DFT results

Calculations on Ba2 Hf1 O4 (I4/mmm, No. 139) (gap: HSE06, wavelength: 589, thickness: 500) with r2SCAN with independent particles and HSE06's gap, where absorption reaches 1 per μm (remark: by direct transitions alone, 0.41 eV above the indirect gap) yield a photon energy at which absorption reaches 1 per μm of 5.26 eV.
With r2SCAN with independent particles and HSE06's gap, where absorption reaches 1 per μm, we obtain for BaGa2As2 (P21/c) (remark: by direct transitions alone, 0.21 eV above the indirect gap) a photon energy at which absorption reaches 1 per μm of 1.95 eV.
With r2SCAN with independent particles and HSE06's gap, where absorption reaches 1 per μm, we obtain for CuC2N3 (Cmcm) (remark: by direct transitions alone, 0.29 eV above the indirect gap) a photon energy at which absorption reaches 1 per μm of 3.80 eV.
Calculations on sphalerite-type CdSe with an independent-particle absorption spectrum (r2SCAN, shifted to HSE06's gap) yield a photon energy at which absorption reaches 1 per μm of 1.54 eV, a long-wave birefringence by independent particles of 0.000, a spread of the onset of absorption between polarisations of 0.00 eV, a long-wave refractive index by independent particles of 2.48, an electronic permittivity by independent particles of 6.15 and a limiting solar efficiency of a film 50 nm thick of 12.6 %. In the lab, CdSe (P63mc) shows a size of the birefringence of 0.0195 (single crystal, at 2600 nm). In the lab, CdSe (phase not stated) shows a refractive index of 2.45 (wavelength region 1-8 um). In the lab, CdSe (wurtzite, P63mc) shows an electronic permittivity of 5.98 (directional average).
With r2SCAN with independent particles and HSE06's gap, where absorption reaches 1 per μm, we obtain for pyrochlore La$_2$Hf$_2$O$_7$ (Fd$\bar{3}$m, No. 227) (gap: HSE06, wavelength: 589, thickness: 500) a photon energy at which absorption reaches 1 per μm of 6.15 eV.
With r2SCAN with independent particles and HSE06's gap, where absorption reaches 1 per μm, we obtain for Bi4O7 (P-1) (remark: by direct transitions alone, 0.21 eV above the indirect gap) a photon energy at which absorption reaches 1 per μm of 2.61 eV.
Calculations on B3 Bi2 Na3 O9 (P2$_1$/c, No. 14) (gap: own, wavelength: 589, thickness: 500) with r2SCAN with independent particles and r2SCANh's gap, where absorption reaches 1 per μm (remark: by direct transitions alone, 0.07 eV above the indirect gap) yield a photon energy at which absorption reaches 1 per μm of 4.69 eV.
Calculations on pyrochlore Y$_2$Ti$_2$O$_7$ (Fd$\bar{3}$m, No. 227) (gap: HSE06, wavelength: 589, thickness: 500) with r2SCAN with independent particles and HSE06's gap, where absorption reaches 1 per μm yield a photon energy at which absorption reaches 1 per μm of 4.57 eV.
With r2SCAN+U with independent particles and HSE06's gap, where absorption reaches 1 per μm, we obtain for AgCu6VMo5O24 (P1) (gap: HSE06, wavelength: 589, thickness: 30) (remark: by direct transitions alone, 0.03 eV above the indirect gap) a photon energy at which absorption reaches 1 per μm of 2.45 eV.
With r2SCAN with independent particles and HSE06's gap, where absorption reaches 1 per μm, we obtain for Cs2 Te2 (Pbam, No. 55) (gap: HSE06, wavelength: 589, thickness: 500) (remark: by direct transitions alone, 0.43 eV above the indirect gap) a photon energy at which absorption reaches 1 per μm of 2.30 eV.
Calculations on O13 P2 V4 (P1, No. 1) (gap: HSE06, wavelength: 365, thickness: 500) with r2SCAN+U with independent particles and HSE06's gap, where absorption reaches 1 per μm (remark: by direct transitions alone, 0.10 eV above the indirect gap) yield a photon energy at which absorption reaches 1 per μm of 2.73 eV.
With r2SCAN+rVV10 with independent particles and HSE06's gap, where absorption reaches 1 per μm, we obtain for In1 S1 (P6$_3$/mmc, No. 194) a photon energy at which absorption reaches 1 per μm of 1.77 eV.
Calculations on Ge1 O4 Zr1 (I4$_1$/a, No. 88) with r2SCAN with independent particles and HSE06's gap, where absorption reaches 1 per μm (remark: by direct transitions alone, 0.25 eV above the indirect gap) yield a photon energy at which absorption reaches 1 per μm of 6.03 eV.
Calculations on Ga1 In1 Se3 (P6$_1$, No. 169) with r2SCAN+rVV10 with independent particles and HSE06's gap, where absorption reaches 1 per μm yield a photon energy at which absorption reaches 1 per μm of 2.44 eV.
Calculations on β-Ga$_2$O$_3$ with r2SCAN with independent particles and HSE06's gap, where absorption reaches 1 per μm yield a photon energy at which absorption reaches 1 per μm of 4.26 eV.
Calculations on O6 V1 Y3 (Ibca, No. 73) with r2SCAN with independent particles and HSE06's gap, where absorption reaches 1 per μm yield a photon energy at which absorption reaches 1 per μm of 3.14 eV.
With r2SCAN with independent particles and HSE06's gap, where absorption reaches 1 per μm, we obtain for Ba2 Ca1 O15 Sr2 Ti5 (Amm2, No. 38) (remark: by direct transitions alone, 0.60 eV above the indirect gap) a photon energy at which absorption reaches 1 per μm of 4.27 eV.
With r2SCAN+rVV10 with independent particles and HSE06's gap, where absorption reaches 1 per μm, we obtain for Mg2 Se1 Te1 (R3m, No. 160) (remark: 0.53 eV above the gap) a photon energy at which absorption reaches 1 per μm of 3.16 eV.
With r2SCAN with independent particles and HSE06's gap, where absorption reaches 1 per μm, we obtain for Sr2Al2O5 (Pbca) (gap: HSE06, wavelength: 589, thickness: 500) (remark: 0.39 eV above the gap) a photon energy at which absorption reaches 1 per μm of 6.31 eV.
With r2SCAN with independent particles and HSE06's gap, where absorption reaches 1 per μm, we obtain for Al2 O9 V4 (P$\bar{3}$c1, No. 165) (remark: by direct transitions alone, 0.05 eV above the indirect gap) a photon energy at which absorption reaches 1 per μm of 2.23 eV.
Calculations on N7 Sc1 Si4 Sr1 (P6$_3$mc, No. 186) (gap: HSE06, wavelength: 589, thickness: 500) with r2SCAN with independent particles and HSE06's gap, where absorption reaches 1 per μm (remark: by direct transitions alone, 0.24 eV above the indirect gap) yield a photon energy at which absorption reaches 1 per μm of 4.58 eV.
Calculations on O6 Sn1 Ti2 (P$\bar{3}$1m, No. 162) (gap: G0W0, wavelength: 800, thickness: 500) with r2SCAN+rVV10 with independent particles and G0W0's gap, where absorption reaches 1 per μm (remark: by direct transitions alone, 0.70 eV above the indirect gap) yield a photon energy at which absorption reaches 1 per μm of 4.35 eV.
Calculations on In2 S1 Se1 (P3m1, No. 156) with r2SCAN with independent particles and HSE06's gap, where absorption reaches 1 per μm (remark: by direct transitions alone, 1.04 eV above the indirect gap) yield a photon energy at which absorption reaches 1 per μm of 2.05 eV.
Calculations on Cs1 F7 Sb2 (C2/c, No. 15) (gap: HSE06, wavelength: 589, thickness: 500) with r2SCAN with independent particles and HSE06's gap, where absorption reaches 1 per μm (remark: 0.44 eV above the gap) yield a photon energy at which absorption reaches 1 per μm of 6.09 eV.
With r2SCAN+U with independent particles and r2SCAN+U's gap, where absorption reaches 1 per μm, we obtain for AlVO3 (R-3) (remark: by direct transitions alone, 0.11 eV above the indirect gap) a photon energy at which absorption reaches 1 per μm of 1.49 eV.
Calculations on chalcopyrite InGaP$_2$ (gap: HSE06, wavelength: 775, thickness: 500) with r2SCAN with independent particles and HSE06's gap, where absorption reaches 1 per μm yield a photon energy at which absorption reaches 1 per μm of 2.01 eV.
With r2SCAN with independent particles and r2SCANh's gap, where absorption reaches 1 per μm, we obtain for ilmenite-type ZnTiO3 (R-3) (gap: own, wavelength: 589, thickness: 500) (remark: by direct transitions alone, 0.12 eV above the indirect gap) a photon energy at which absorption reaches 1 per μm of 4.58 eV.
With r2SCAN with independent particles and HSEsol's gap, where absorption reaches 1 per μm, we obtain for Cu2 Ga2 S1 Te3 (C2, No. 5) (gap: own, wavelength: 589, thickness: 500) a photon energy at which absorption reaches 1 per μm of 1.62 eV.
Calculations on Mg3 Ni1 O4 (Pm$\bar{3}$m, No. 221) (gap: G0W0, wavelength: 248, thickness: 500) with r2SCAN with independent particles and G0W0's gap, where absorption reaches 1 per μm yield a photon energy at which absorption reaches 1 per μm of 4.79 eV.
With r2SCAN with independent particles and HSE06's gap, where absorption reaches 1 per μm, we obtain for LaBN2 (P-1) (gap: HSE06, wavelength: 589, thickness: 500) (remark: by direct transitions alone, 0.24 eV above the indirect gap) a photon energy at which absorption reaches 1 per μm of 3.49 eV.
With r2SCAN with independent particles and HSE06's gap, where absorption reaches 1 per μm, we obtain for Cu1 Ga1 Te4 Zn2 (I$\bar{4}$2m, No. 121) (remark: by direct transitions alone, 0.12 eV above the indirect gap) a photon energy at which absorption reaches 1 per μm of 1.99 eV.
Calculations on O7 V4 (P$\bar{1}$, No. 2) (gap: HSE06, wavelength: 589, thickness: 100) with r2SCAN+U with independent particles and HSE06's gap, where absorption reaches 1 per μm (remark: by direct transitions alone, 0.13 eV above the indirect gap) yield a photon energy at which absorption reaches 1 per μm of 1.69 eV.